With LDA, we obtain for an antiparallel bilayer of WS2 on MoS2 midway between AbA BaB and AbA CbC stacking (stacking listed bottom to top, anions in uppercase, strained to a common in-plane lattice constant, symmetric dual-gate doping, electronic temperature 300 K, fixed atomic positions) (remark: not checked against measurements) an electronic free energy relative to AbA BaB stacking with 3×10¹³ holes per cm² of 29.15 meV per unit cell, an electronic free energy relative to AbA BaB stacking with 1×10¹³ holes per cm² of 28.14 meV per unit cell, an electronic free energy relative to AbA BaB stacking with 0.3×10¹³ holes per cm² of 27.69 meV per unit cell, an electronic free energy relative to AbA BaB stacking with no carriers of 27.48 meV per unit cell, an electronic free energy relative to AbA BaB stacking with 0.3×10¹³ electrons per cm² of 27.57 meV per unit cell and an electronic free energy relative to AbA BaB stacking with 1×10¹³ electrons per cm² of 27.75 meV per unit cell.